The ligand transfer F* + TiCl4 → Cl* + TiFCl3, which hands Cl to a top Y atom (originally bonded to 3 O and 3 F) on bixbyite-structure Y<sub>2</sub>O<sub>3</sub>(111) fluorinated to 3.1 F per nm² (surface area of 1.94 nm² per cell) was studied in RPBE//r²SCAN+rVV10 (remark: r2SCAN+rVV10 missed its lab check on barriers; the reagent may bind far more strongly at the surface's O; the saddle covers only part of the step), where its barrier height measured from the adsorbed state equals 0.98 eV.